crystal & system & theory & remark & reaction energy for separately adsorbed reactants and products [eV] \\
\hline
scission of Si$_3$H$_8$* into SiH$_3$SiH$_2$* and SiH$_3$* on Si-terminated MoSi$_2$ (112) in its tetragonal form, precovered with 6.5 Br atoms per nm² & A = 1.24 nm² & optB88-vdW//rev-vdW-DF2 & not checked against measurements; the surface itself rearranges; the layer rearranges into a higher form than its reference, and a lower one may exist; the layer has a lower arrangement that the search missed & 0.14 \\
reaction Me-amd* → CH3NC(CH3)NCH2* + H* on Ru(10-15) precovered with 23.6 B per nm² & 1.35 nm² cell, Me-amd: N,N'-dimethylacetamidinate & r²SCAN+rVV10//rev-vdW-DF2 & not checked against measurements; the surface itself rearranges; the layer rearranges into a higher form than its reference, and a lower one may exist; the search may have missed a lower arrangement of the layer & -0.80 \\